## tetragonal Ti5CN4 [I4/m, tetragonal]
GGA-PBEsol results
remark: doubtful: it includes the strain energy of another functional's geometry
formation energy: -1.77 eV/atom

## trigonal ordered MoSSe0.5Te0.5 [P3m1, trigonal]
GGA-PBE results
calculated widest gap near the Fermi level: 0.344 eV
calculated gap between filled and empty levels: 0.344 eV

## tetragonal CuSnO2 [P4mm, tetragonal], In_{Cu} center, substituted fraction x = 1/8
PBE+D3(BJ) results
substitution energy: -2.09 eV

## akimotoite (magnesium metasilicate) [R-3, rhombohedral]
r²SCAN results
remark: doubtful: it includes the strain energy of another functional's geometry
formation energy: -3.00 eV/atom
experiment: formation enthalpy = -1490 kJ/mol (ilmenite, 298 K)

## Pt5Ga3 [Cmmm], neutral Pt vacancy (next to 6 Ga and 6 Pt), 32-atom cell, Ga-rich
PET-OMAD-S (machine-learned potential) results
formation energy: 0.23 eV

## tetragonal ordered HfTa0.5Nb0.5C2 (110) surface [P4/mmm, tetragonal], film thickness 6.8 Å
RPBE results
remark: doubtful
density of states within about 0.2 eV of the Fermi level: 0.255 states/eV per atom

## orthorhombic AuGa [Pnma, orthorhombic], Pt_{Au} center, doped with 25% platinum
DFT-LDA results
density of states within about 0.4 eV of the Fermi level: 0.227 states/eV per atom

## hexagonal NbWTe4 [P-6m2, hexagonal], As_{Te} center (next to 3 Nb), substituted fraction x = 1/16
rev-vdW-DF2 results
lattice constant a: 3.587 Å
lattice constant c: 13.87 Å
mean distance from the doped site to its 3 nearest neighbours: 2.563 Å
change in volume per atom: -0.891 %